First-principles data

According to PBE0-D3(BJ)//ωB97X-D3(BJ), the gas-phase dissociative ionization e⁻ + BMe2(acac) → BMe(acac)⁺ + CH3 + 2 e⁻ (acac: acetylacetonato) (remark: not checked against measurements) has a reaction threshold energy from thermochemistry at 0 K of 8.00 eV. According to PBE0-D3(BJ)//ωB97X-D3(BJ), the gas-phase ion-pair formation e⁻ + CrO2(NEtMe)2 → CrO(NEtMe)2⁺ + O⁻ + e⁻ (remark: not checked against measurements; the double hybrid and the other functionals disagree) has a reaction threshold energy from thermochemistry at 0 K of 10.25 eV. According to PBE0-D3(BJ)//ωB97X-D3(BJ), the gas-phase dissociative ionization e⁻ + ZrCl3(hfac) → ZrCl3⁺ + hfac + 2 e⁻ (hfac: hexafluoroacetylacetonato) (remark: not checked against measurements) has a reaction threshold energy from thermochemistry at 0 K of 12.83 eV. At the CCSD(T)//ωB97X-D3(BJ) level, the gas-phase ion-pair formation e⁻ + As(NMe2) → As⁻ + NMe2⁺ (rearranged) + e⁻ (remark: not checked against measurements; a ground state's spin is unsure) shows a reaction threshold energy from thermochemistry at 0 K of 7.12 eV. According to B2GP-PLYP-D3(BJ)//ωB97X-D3(BJ), the gas-phase dissociative electron attachment e⁻ + VH(vinyl)3 → V(vinyl)3 + H⁻ (remark: not checked against measurements) has a reaction threshold energy from thermochemistry at 0 K of 1.57 eV. According to CCSD(T)//ωB97X-D3(BJ), the gas-phase dissociative electron attachment e⁻ + TiCl4(PH3) → TiCl4⁻ + PH3 (remark: not checked against measurements; some of this molecule's thresholds have a large triples correction) has a reaction threshold energy from thermochemistry at 0 K of -2.58 eV. At the CCSD(T)//ωB97X-D3(BJ) level, the gas-phase dissociative electron attachment e⁻ + As(SMe)3 → As(SMe)2⁻ + SMe (remark: not checked against measurements) shows a reaction threshold energy from thermochemistry at 0 K of 0.65 eV. According to B2GP-PLYP-D3(BJ)//ωB97X-D3(BJ), the gas-phase dissociative ionization e⁻ + B(NH2)(NHtBu)2 → B(NH2)(NHtBu) + NHtBu⁺ (rearranged) + 2 e⁻ (remark: not checked against measurements) has a reaction threshold energy from thermochemistry at 0 K of 9.82 eV. According to CCSD(T)//ωB97X-D3(BJ), the gas-phase dissociative electron attachment e⁻ + CoCp(C2H4) → CoCp⁻ + C2H4 (remark: not checked against measurements; spin-contaminated; a structure keeps a stray imaginary mode) has a reaction threshold energy from thermochemistry at 0 K of 1.04 eV. At the CCSD(T)//ωB97X-D3(BJ) level, the gas-phase dissociative ionization e⁻ + GaCl(NEt2) → GaCl⁺ + NEt2 + 2 e⁻ (remark: not checked against measurements) shows a reaction threshold energy from thermochemistry at 0 K of 10.84 eV. At the CCSD(T)//ωB97X-D3(BJ) level, the gas-phase electron-impact dissociative ionization Nb(SiH₃)F₄ + e⁻ → SiH₃⁺ + NbF₄ + 2e⁻ (remark: not checked against measurements) shows a reaction threshold energy from thermochemistry at 0 K of 9.91 eV. According to PBE0-D3(BJ)//ωB97X-D3(BJ), the gas-phase dissociative electron attachment e⁻ + MnCp(CO)(PH3) → Mn(CO)(PH3) + Cp⁻ (remark: not checked against measurements; a ground state's spin is unsure) has a reaction threshold energy from thermochemistry at 0 K of 1.77 eV.